First-principles data

Crystal, Space group, System, Method, Remark, Result
amorphous phase of In-Ga-Zn-O with 1:1:2 cation stoichiometry, -, "O atom (bonded to 1 In, 2 Ga and 1 Zn at 1.87 to 2.28 Å), defect-free, melt-quenched sample 5", LAK on r2SCAN geometries, such values missed their lab check; a learned potential made the glass, ¹⁷O C_Q 1.60 MHz
W–O bond cleavage in WO2(OH)-OWO2OH (WO3 cluster model) by HF2⁻ and NH4⁺ in aqueous solution, -, "1 M pre-complexed etchant, +3 explicit H2O, new metal-ligand bond forms first", PBE0-D3(BJ)/SMD//B3LYP-D4, "this method missed its lab check; includes the metal's uptake of water; the metal may hold too few waters; forms with a further bridge, which can be much lower, were left out", Gibbs energy ΔG of the post-reactive complex relative to the reactants at infinite separation (25 °C) -33.9 kJ/mol
SiO2(101) surface (α-cristobalite) bearing 4.9 OH/nm² as single silanols, -, "reaction O-AlMe2* + O3 → O-AlMe(CH2-OOOH)* (oxidant's insertion; following O-H* + AlMe3 → O-AlMe2* + CH4; the grafted Al is bonded to one O and one OH of the surface), 1.63 nm² slab cell", transition-state theory on HSE06-D3(BJ)//r2SCAN+rVV10, not checked against measurements; a lower path may exist; one determinant describes ozone poorly, "log10 k (s⁻¹) for barrier crossing from the adsorbed state, 300 °C 7.5; log10 k (s⁻¹) for barrier crossing from the adsorbed state, 400 °C 8.2"
gaseous InH2(NHtBu), -, name: (tert-butylamido)dihydridoindium, ωB97M-V//ωB97X-D3(BJ), -, In 5p character of the excess-electron orbital in the relaxed anion 56 %; In 5s character of the excess-electron orbital in the relaxed anion 17 %; N 2p character of the excess-electron orbital in the relaxed anion 10 %; H 1s character of the excess-electron orbital in the relaxed anion 10 %; fraction of the relaxed anion's excess-electron orbital outside the occupied free-atom shells 6 %; rms radius of the anion orbital holding the extra electron after geometry relaxation 2.2 angstrom
"m-Hf0.5Zr0.5O2 (-101) slab in vacuum (P21/c, 5 cation layers)", -, "Hf and Zr ordered on alternating planes, unpassivated", HSE06 on r2SCAN+rVV10 geometries, not checked against measurements; the k-mesh can miss a band edge, "IE (higher-E_vac face) 7.57 eV; ionisation energy on the lower-vacuum-level side 7.53 eV; electron affinity (E_vac − E_C), higher-E_vac face 2.15 eV; E_EA on the low-vacuum-level side of the slab 2.11 eV; computed bandgap energy (counting any surface states) 5.42 eV"
low-density a-InGaZnO4 (ρ = 4.75 g/cm³), -, "O atom (bonded to 2 Ga and 1 Zn; 3.45 Å from the defect) at interstitial H (charge +1; as a hydroxyl; nearest metals Ga at 2.5 Å, Ga at 2.5 Å, Zn at 2.6 Å, In at 2.9 Å and In at 3.2 Å)", HSE06 on r2SCAN geometries, such values missed their lab check; a learned potential made the glass; the structure isn't a minimum in HSE06, ¹⁷O C_Q 5.15 MHz
gaseous InCl(SMe), -, name: chloro(methanethiolato)indium, ωB97M-V//ωB97X-D3(BJ), not checked against measurements, first adiabatic ionization energy 7.37 eV
gas-phase dissociation SnMe3(Me-amd)⁺ → SnMe2(Me-amd)⁺ + CH3, -, "Me-amd: N,N'-dimethylacetamidinato", ωB97M-V//ωB97X-D3(BJ), not checked against measurements, dissociation energy at 0 K 0.58 eV
gas-phase ligand exchange SiH3N(CH3)2 + Al(N(CH3)2)3 → SiH2(N(CH3)2)2 + AlH(N(CH3)2)2, -, -, ωB97X-D3(BJ), -, "length of the newly formed Si–N bond in the first product 1.71 angstrom; MBO of the newly formed Si–N bond in product 1 1.12; first product's Hirshfeld charge on silicon 0.38 e; Al–H internuclear separation for the new bond in the second-listed product 1.58 angstrom; Al-H Mayer BO (bond formed, product 2) 0.98; Hirshfeld partial charge q(Al) in the second product 0.53 e"
clean Ru(0001) surface, -, "reaction Hf(MeCp)2Me(OMe) → C14H19HfO* + H* (by C-H scission; Hf(MeCp)2Me(OMe) = methoxo(methyl)bis(methylcyclopentadienyl)hafnium) at a full inhibitor layer of 3-hexyne (bound by hexyne → C6H9* + ½ H2; 3.2 per nm²), lateral cell area: 1.57 nm²", r2SCAN+rVV10, not checked against measurements, "ΔE‡ relative to the separated reactants 1.33 eV; activation energy from the adsorbed state 2.06 eV; TS energy on the inhibited surface relative to that on the uninhibited surface, each at its best site 3.65 eV"
amorphous hydrogenated silicon nitride (SiN:H) with 20 atomic percent hydrogen (simulation cell Si44N62H26), -, "one NH3 molecule, passing through a ring of 8 Si and 8 N at one periodic cell's bottleneck, centred 1.26 Å from the nearest atom of the undisturbed structure, closest contact 1.48 Å between H of the gas and N of the glass", r2SCAN+rVV10, "the glass is a bond-switching model; for the intact gas, which may also react with the glass", "hop length 4.3 angstrom; max. net displacement of a matrix atom in the diffusion jump 0.9 angstrom; diffusion barrier of that individual hop from its less stable site, with coarser settings 1.37 eV; migration energy E_m for that individual jump from its deeper side, computed with coarser settings 1.98 eV"
reaction MeCpH* → (MeCp)* + H* on Pt(111), -, MeCpH: 1-methylcyclopentadiene, RPBE//rev-vdW-DF2, -, "E_TS − E_IS, with the adsorbed reactant as initial state 0.70 eV; apparent activation energy relative to the gas-phase reactant -0.01 eV"
amorphous Si3N4 with surface densities of 4.3 NH2 and 4.3 NH per nm², -, "reaction [C5H7O2]* + RuCp2 → C5H5* + [C5H7O2]Ru(C5H5) (RuCp2 = bis(cyclopentadienyl)ruthenium) at a full inhibitor layer of acetylacetone (enol) (bound by Hacac + NH2* → C5H7O2* + NH3; 3.4 per nm²), less one molecule per cell,, 10 Pa gas pressure, 1.16 nm² cell", transition-state theory on optB88-vdW//r2SCAN+rVV10, "not checked against measurements; from a constrained structure, not a true saddle; its edge-sharing tetrahedra may be unusually reactive; one patch of a glass that a learned potential made; the slab has a lower form; with estimated vibrations", "log k (base 10, k in s⁻¹) for the surface reaction from the adsorbed state at 250 °C -41.1"
H-passivated Si(100)-2×1 with each dimer atom bonded to one H, -, "reaction Ru(PhEt)(Et-chd) → Ru(PhEt)* + Et-chd (Ru(PhEt)(Et-chd) = (1-ethyl-1,4-cyclohexadiene)(ethylbenzene)ruthenium), 10 Pa gas pressure, 1.18 nm² cell", transition-state theory on rev-vdW-DF2//r2SCAN+rVV10, "this method missed its lab check on sticking probabilities; a lower path may exist; from a constrained structure, not a true saddle; other bonds change too; with estimated vibrations", "base-10 logarithm of the per-site net rate in s⁻¹ at 150 °C, assuming no competing reactions -3.0; base-10 logarithm of the per-site net rate in s⁻¹ at 250 °C, assuming no competing reactions -3.2; base-10 logarithm of the per-site net rate in s⁻¹ at 350 °C, assuming no competing reactions -3.3; base-10 logarithm of the per-site net rate in s⁻¹ at 450 °C, assuming no competing reactions -3.4"
cyclo[C(CH2CH3)(SiH3)CHCHCHCH] adsorbed on Ni/Si-terminated NiSi(010) (axes b < a < c), -, -, rev-vdW-DF2, -, change in zero-point energy upon adsorption -0.01 eV; net atoms-in-molecules (AIM) charge of the adsorbate -1.25 e; change in work function due to adsorption of one adsorbate per 1.16 nm² -0.78 eV; ω_max of the adsorbate (harmonic) 3101 cm-1
gas-phase protolysis MoO2Br2 + (CH3)3CNH2 → MoO2((CH3)3CNH)Br + HBr, -, -, transition-state theory with Eckart tunneling on ωB97M-V//ωB97X-D3(BJ), this method missed its lab check on rates, log10 of the per-collision reaction probability at 100 °C in the high-pressure limit -11.3; log10 of the per-collision reaction probability at 200 °C in the high-pressure limit -10.3; log10 of the per-collision reaction probability at 300 °C in the high-pressure limit -9.6; log10 of the per-collision reaction probability at 400 °C in the high-pressure limit -9.1
"Gd,Ti-codoped polar orthorhombic (Pca2_1) ZrO2 with Gd on 6.25% and Ti on 3.12% of the cation sites and compensating vacancies on 1.56% of the O sites", -, "fully relaxed, one Zr29Gd2TiO63 SQS, uniform switching through the tetragonal P4_2/nmc structure", r2SCAN+rVV10, this method missed its lab check; real films switch at far lower fields, "forward-switching intrinsic E_c, from the steepest gradient of the energy–polarization path 6.6 MV/cm; homogeneous-switching coercive field from the path's steepest slope, backward 6.3 MV/cm"
hexagonal Pt5Ca, P6/mmm, structure optimized with r2SCAN, LAK + Boltzmann transport with a constant relaxation time, the same calculation in r2SCAN missed its lab check on Hall coefficients for a constant mean free path; the mean Hall coefficient's sign depends on the scattering that is assumed, ordinary Hall coefficient R_0 at 295 K in a weak field parallel to a (negative for electron-like carriers) 0.817 ×10⁻¹⁰ m³/C; low-field ordinary Hall coefficient R_H at 295 K for B ∥ c 2.09 ×10⁻¹⁰ m³/C; directionally averaged low-field Hall coefficient R_0 at T = 295 K 1.24 ×10⁻¹⁰ m³/C
TiN(001)/monoclinic HfO2(010)/TiN(001) capacitor with excess oxygen (3.7 atoms/nm²), -, O atom (bonded to 4 Hf at 2.09 to 2.50 Å; 4.6 Å into the monoclinic HfO2(010) from the electrode's outer plane) in a stack, PBEsol ΔSCF on r2SCAN geometries, atoms' shifts narrowly missed their lab check; one small model of the interface; the oxide's binding energies are probably too high, "XPS binding energy of O 1s with respect to the Fermi level, calibrated to a single experimental line 530.97 eV"
bixbyite indium oxide, Ia-3, "N dopant on an O site (N_O), q = +3, spin moment 2 μB, N relaxed off-site, defect density 1e20 cm⁻³, without phonon-carrier scattering", HSE06 (partly with r2SCAN force constants) + T-matrix and Boltzmann transport, "the same calculation in r2SCAN missed its lab check on dopants that give free carriers; the defect's scattering is probably a little low; leaves out scattering by the defect's spin or reorientation; rough, as an atom is too loosely held to be harmonic", average inverse phonon lifetime due to defects at 0.5 THz 0.55 ns⁻¹; average inverse phonon lifetime due to defects at 1 THz 16 ns⁻¹; average inverse phonon lifetime due to defects at 1.5 THz 140 ns⁻¹; average inverse phonon lifetime due to defects at 2 THz 79 ns⁻¹; average inverse phonon lifetime due to defects at 3 THz 110 ns⁻¹; average inverse phonon lifetime due to defects at 4 THz 110 ns⁻¹
the gas-phase reaction Al(iPr-amd)I2 → AlHI2 + CH3CH(CH3)NC(CH3)NC(CH3)CH3, -, "iPr-amd: N,N'-diisopropylacetamidinate", transition-state theory on r2SCAN-D4//PBE0-D3(BJ) with Lindemann falloff, "the same calculation in ωB97M-V missed its lab check on main-group rates; the saddle lies below the separated products; a bond opens before this saddle, over an unknown barrier", "upper bound on the rate constant as log10(k/s⁻¹), 300 °C, 100 Pa N2 -7.7"
cubic PtAl2 (platinum dialuminide), Fm-3m, substitutional C (C_Al) in the off-centre configuration, r2SCAN + defect scattering theory, not checked against measurements, residual resistivity per atomic percent in the dilute limit 8.55 μΩ cm per at.%
gas-phase reaction [Ba(OH)2]2 → 2 Ba(OH)2, -, -, a collision-limit estimate on ωB97M(2)//PBE0-D3(BJ), not checked against measurements, upper-limit estimate of log10(k_∞ / s⁻¹) at T = 200 °C -6.5; upper-limit estimate of log10(k_∞ / s⁻¹) at T = 300 °C -2.4; upper-limit estimate of log10(k_∞ / s⁻¹) at T = 400 °C 0.5
substitutional nitrogen impurity (N_O) in amorphous In-Ga-Zn-O of composition In:Ga:Zn = 3:1:2, -, "at the position of a host O atom formerly bound to In (2.03 Å), In (2.05 Å) and In (2.08 Å)", DD-PBE0, "a learned potential made the glass; not checked against measurements, and a related check on crystals missed; a single hole may be bound too weakly; one site in one model", trap depth E_c − E_t (+/0) 2.01 eV; trap depth E_c − E_t (0/-) 0.46 eV; trap level E_t − E_v (+/0) 0.99 eV; trap level E_t − E_v (0/-) 2.54 eV